Simulation summary

beta-LaS₂, substitutional phosphorus impurity at the sulfur site (site 2 of 3), site fraction 1/32
functional: r2SCAN meta-GGA
substitution energy E_sub: 1.08 eV

CaPd2Zn2 (P4/mbm), Pt substituting for Pd, 1 in 12
functional: vdW-DF-cx
remark: doubtful: it includes the strain energy of another functional's geometry
substitution energy E_sub: -0.37 eV